Calculated properties

* NiSrLiF6 in P-31c, no. 163: r²SCAN+U (remark: without LO-TO splitting) maximum zone-center phonon frequency (no LO-TO splitting) 577 cm-1
* ZnAsF5 in C2/c, no. 15: r²SCAN (remark: without LO-TO splitting) maximum zone-center phonon frequency (no LO-TO splitting) 619 cm-1
* Sb2AsS2 in C2/m, no. 12: r²SCAN+rVV10 (remark: without LO-TO splitting) maximum zone-center phonon frequency (no LO-TO splitting) 327 cm-1
* CdCON2H4Cl2 in P-1: r²SCAN+rVV10 (remark: without LO-TO splitting) maximum zone-center phonon frequency (no LO-TO splitting) 3621 cm-1